First-principles data

BeS2 [Cccm], +1.5% biaxial strain in the (001) plane / PBE+D3 / mean electron effective mass 0.29 electron masses